Simulation summary

According to CCSD(T)//PBE0-D3(BJ), the gas-phase reaction Ir(MeCp)(chd) + HF → IrF(chd) + MeCpH (chd: 1,3-cyclohexadiene) (remark: not checked against measurements; the saddle lies below the separated products; the barrier from the reactants' complex may be much higher) has a HTS − ΣH(separated reactants) at 298 K, one step of 146.8 kJ mol⁻¹.
At the PW6B95-D3(BJ)//ωB97X-D3(BJ) level, Rh(CH₂CHCH₂)₃ + Si₂H₆ → Rh(CH₂CHCH₂)₂(SiH₃) + SiH₃CH₂CHCH₂ (silylation, gas phase) (remark: not checked against measurements) shows an enthalpy barrier at 298 K with respect to the free reactants on the singlet potential energy surface of 36.7 kJ mol⁻¹.
At the PBE0-D3(BJ)//ωB97X-D3(BJ) level, the gas-phase reaction Si(CH3)3(NHSi(CH3)3) + cyclo[OSiH2OSiH2OSiH2] → Si(CH3)3(NHSiH2OSiH2OSiH2OSi(CH3)3) (second reactant: a molecular model of a siloxane ring of three Si; surface modeled: silica) (remark: not checked against measurements) shows an enthalpy barrier at 298 K with respect to the free reactants on the singlet potential energy surface of 98.3 kJ mol⁻¹.
At the ωB97M(2)//PBE0-D3(BJ) level, the gas-phase reaction Sb(OtBu)3 + NH3 → Sb(NH2)(OtBu)2 + tBuOH (remark: not checked against measurements; the barrier from the reactants' complex may be much higher) shows a HTS − ΣH(separated reactants) at 298 K, one step of 58.6 kJ mol⁻¹.
According to r²SCAN-D4//ωB97X-D3(BJ), the exchange reaction MoO₂I₂(g) + SiH₂Cl₂(g) → MoH(O)₂I(g) + SiHCl₂I(g) (remark: not checked against measurements) has an enthalpy barrier at 298 K with respect to the free reactants on the singlet potential energy surface of 109.0 kJ mol⁻¹.
According to r²SCAN-D4//PBE0-D3(BJ), the gas-phase reaction Mo(MeCp)(CO)2(NO) + NH3 → Mo(NH2)(CO)2(NO) + MeCpH (remark: not checked against measurements; the saddle lies below the separated products; the barrier from the reactants' complex may be much higher) has a HTS − ΣH(separated reactants) at 298 K, one step of 129.3 kJ mol⁻¹.
According to PBE0-D3(BJ), the gas-phase reaction Al(CH3CH(CH3)O)I2 → Al(CH3)I2 + CH3CHO (remark: the same calculation in ωB97M-V missed its lab check on main-group barriers; the saddle lies below the separated products) has an Eyring activation enthalpy at 298 K (single step) of 140.3 kJ mol⁻¹ and an activation entropy ΔS‡ at 298 K, 1 bar, one step of -3 J/(mol K).
At the CCSD(T)//PBE0-D3(BJ) level, the gas-phase reaction TiBr4 + NH3 → TiBr3(NH2) + HBr (remark: not checked against measurements; the barrier from the reactants' complex may be much higher) shows a HTS − ΣH(separated reactants) at 298 K, one step of 82.3 kJ mol⁻¹.
According to r²SCAN-D4//PBE0-D3(BJ), the gas-phase reaction WHCl4 → WCl3 + HCl (remark: not checked against measurements; the products need a change of spin) has a one-step enthalpy of the transition state relative to the reactants at 298 K of 190.0 kJ mol⁻¹.
According to r²SCAN-D4//ωB97X-D3(BJ), the gas-phase reaction Al(CH3)3 + Si(NH2)(OSiH3)3 → Al(CH3)2(NH2) + Si(CH3)(OSiH3)3 (second reactant: a molecular model of an amino group on oxide; surface modeled: silicon oxynitride) (remark: not checked against measurements) has an enthalpy barrier at 298 K with respect to the free reactants on the singlet potential energy surface of 14.0 kJ mol⁻¹.
At the r²SCAN-D4//PBE0-D3(BJ) level, the gas-phase reaction SiCl3OCH(CH2N(CH3)2)(CH3) → CH3N(CH3)CH2C(CH3)O + SiHCl3 (remark: the same calculation in ωB97M-V missed its lab check on main-group barriers) shows an Eyring activation enthalpy at 298 K (single step) of 234.9 kJ mol⁻¹.
At the PBE0-D3(BJ)//ωB97X-D3(BJ) level, CrO₂Cl₂ + SiH₄ → CrO₂(SiH₃)Cl + HCl (silylation, gas phase) (remark: not checked against measurements; a lower saddle may exist) shows an enthalpy barrier at 298 K with respect to the free reactants on the singlet potential energy surface of 142.5 kJ mol⁻¹.